Formula & Symmetry & Case & Method & Remark & Result \\
\hline
tetracobalt nitride & Pm-3m & uniaxial [111] strain of +1% & PET-OMat-S (machine-learned potential) & - & E$_{strained}$ − E$_{unstrained}$ 0.659 meV atom⁻¹; axial stress under uniaxial loading (tensile positive) 2.109 GPa \\
C4 Hf1 Mo1 Si2 & P3m1 & +2% (0001) biaxial strain & DFT (r2SCAN) & - & E$_{strained}$ − E$_{unstrained}$ 12.09 meV atom⁻¹; average of the two in-plane principal stresses (tension taken as positive) 7.522 GPa \\
β-beryllium oxide & - & +3% (110) biaxial strain & DFT (r2SCAN) & - & E$_{strained}$ − E$_{unstrained}$ 19.09 meV atom⁻¹; average of the two in-plane principal stresses (tension taken as positive) 13.75 GPa \\
Mg2 S3 Se1 Zn2 & Pm & uniaxial [010] strain of -0.8% & DFT (r2SCAN) & - & E$_{strained}$ − E$_{unstrained}$ 0.318 meV atom⁻¹; axial stress under uniaxial loading (tensile positive) -0.584 GPa \\
3R-silver indium oxide & - & uniaxial [11-20] strain of -3% & DFT (r2SCAN) & - & E$_{strained}$ − E$_{unstrained}$ 6.195 meV atom⁻¹; axial stress under uniaxial loading (tensile positive) -4.555 GPa \\
S1 Sc4 Se3 Te2 & C2 & -1% (010) biaxial strain & DFT (r2SCAN) & - & E$_{strained}$ − E$_{unstrained}$ 2.142 meV atom⁻¹; average of the two in-plane principal stresses (tension taken as positive) -1.311 GPa \\
Cd5ZnSSe5 & R3 & +0.5% biaxial strain in the (0001) plane & PET-OMAD-S (machine-learned potential) & - & E$_{strained}$ − E$_{unstrained}$ 0.345 meV atom⁻¹; average of the two in-plane principal stresses (tension taken as positive) 0.431 GPa \\
Pd2 Pt1 & P-3m1 & under biaxial strain of +3% in the (0001) plane, other dimensions fixed & SevenNet-0 (machine-learned potential) & - & E$_{strained}$ − E$_{unstrained}$ 35.03 meV atom⁻¹; average of the two in-plane principal stresses (tension taken as positive) 10.71 GPa \\
scheelite-type hafnium silicate & I4$_{1}$/a & +2.4% (110) biaxial strain & DFT (PBEsol) & - & E$_{strained}$ − E$_{unstrained}$ 14.48 meV atom⁻¹; average of the two in-plane principal stresses (tension taken as positive) 9.710 GPa \\
Co2 Nb1 Si2 Ta1 & P-4m2 & +1.5% (001) biaxial strain & WC & - & E$_{strained}$ − E$_{unstrained}$ 7.857 meV atom⁻¹; average of the two in-plane principal stresses (tension taken as positive) 5.696 GPa \\
rutile-type zirconia & - & +2% (001) biaxial strain & DFT (r2SCAN) & - & E$_{strained}$ − E$_{unstrained}$ 10.42 meV atom⁻¹; average of the two in-plane principal stresses (tension taken as positive) 6.577 GPa \\
double perovskite NaLa$_{2}$TaO$_{6}$ & - & -0.8% (010) biaxial strain & SG4 & - & E$_{strained}$ − E$_{unstrained}$ 1.047 meV atom⁻¹; average of the two in-plane principal stresses (tension taken as positive) -1.327 GPa \\
hexagonal gallium(III) sulfide & - & -1% (0001) biaxial strain & DFT (PBEsol) & - & E$_{strained}$ − E$_{unstrained}$ 0.980 meV atom⁻¹; average of the two in-plane principal stresses (tension taken as positive) -0.766 GPa \\
Ge2 Ru1 & C2/m & uniaxial [100] strain of +1% & PET-MAD-S 1.6 (machine-learned potential) & - & E$_{strained}$ − E$_{unstrained}$ 1.120 meV atom⁻¹; axial stress under uniaxial loading (tensile positive) 2.313 GPa \\
TaAu5 & C2/m & -1.5% biaxial strain in the (001) plane & CHGNet 0.3.0 (machine-learned potential) & doubtful: it relaxed to a cell whose proportions differ from the given one's by over 8% & E$_{strained}$ − E$_{unstrained}$ 2.155 meV atom⁻¹; average of the two in-plane principal stresses (tension taken as positive) -1.258 GPa \\
Mg3ZnSeTe3 & Cm & -1.5% biaxial strain in the (100) plane & DFT (r2SCAN) & - & E$_{strained}$ − E$_{unstrained}$ 3.479 meV atom⁻¹; average of the two in-plane principal stresses (tension taken as positive) -1.238 GPa \\